Simulation summary

| crystal | system | functional | shortest bond from adsorbate S to surface Zn [Å] | shortest hydrogen bond (S-H···S), adsorbate H to acceptor [Å] | largest S-H bond length change upon adsorption [Å] |
|---|---|---|---|---|---|
| H2S adsorbed on bare zinc-blende ZnS(110) | coverage 0.82 × 10¹⁴ cm⁻², molecular state | r2SCAN+rVV10 | 2.46 | 2.46 | 0.019 |